DFT results

We ran PBEsol on RbY$_{2}$TlTe$_{4}$ (P$\bar{6}$m2) and found that its orientationally averaged refractive index in the long-wavelength limit is 2.889. We ran PBEsol on ZnGa$_{6}$SiN$_{8}$ (P$\bar{4}$2m) and found that its orientationally averaged refractive index in the long-wavelength limit is 2.433.